DFT results

| crystal | symmetry | functional | net moment [μB per atom] |
|---|---|---|---|
| HAsO3 | Cc | r2SCAN+rVV10 | 0.0 |
| Mn2FePt4Ga | I4/mmm | r2SCAN | 0.0 |
| CaCo | P6_3/mmc | r2SCAN | 0.0 |
| TiCoNi2 | P63/mmc | r2SCAN | 0.2 |